DFT results

1. B4 Ir1 Pt1 (space group Pmm2): GGA-PBEsol volume 9.7 Å3/atom
2. Ca1 Cu1 La1 Te3 (space group P21/m): r²SCAN volume 32.1 Å3/atom
3. In1 La1 Po2 (space group Amm2): HSE volume 33.3 Å3/atom
4. K2CuAuCl2Br4 (space group I4/mmm): GGA-PBEsol volume 28.4 Å3/atom